{"formula": "rhombohedral perovskite lanthanum gallium oxide", "xc": "HSE06+BSE", "refractive index at 589 nm with excitons": 2.180}
{"formula": "Cs2ThI6", "sg": "P-3m1", "case": "(10-10) surface, 7.2 Å film", "xc": "r2SCAN", "surface energy [J/m²]": 0.1}